{"compound": "V_O + 1H defect complex in a-InGaZnO4 (270 K/ps quench)", "system": "EF = E_CBM, μ referenced to ½O2 and ½H2", "method": "HSE06 (relaxed in HSE06)", "remark": "a learned potential made the glass; not checked against measurements; some of its traps are shallow in r2SCAN, and may ionise in a larger cell", "standard deviation of the formation energy over sites, charge state -1 [eV]": 0.63}